Q: What does HISS give for a Si dangling bond (backed by two O and one Si) with added SH near the interface of SiO2 on Si(001) (model 2) (0.9 Å into the amorphous SiO2 from interface 1) (remark: one site in one model; shallow levels aren't counted; a lower structure may be missing; its depth differs with its charge)?
A: The stable charge across the gap of Si is 0.00 e.

Task: estimate the HISS result for an O vacancy near the interface of HfSiO4 on Si(001) (0.8 Å into the amorphous HfSiO4 from interface 1, the upper (001) face of Si against HfSiO4, at a site bonded to 2 Si) (remark: one site in one model; shallow levels aren't counted; a nearby site is lower; a lower state of another sort isn't counted).
Answer: stable charge across the gap of Si 0.00 e